Computed values

| Formula | Space group | Method | Remark | Enthalpy of mixing ΔH_mix from the R-3m end members MgLa4Ag2Zn and MgLa4Ag2Cu [meV/atom] |
|---|---|---|---|---|
| Mg2La8Ag4ZnCu | P2/m, no. 10 | HSE06 | doubtful: the cell and its end members may not have kept one structure | -1.373 |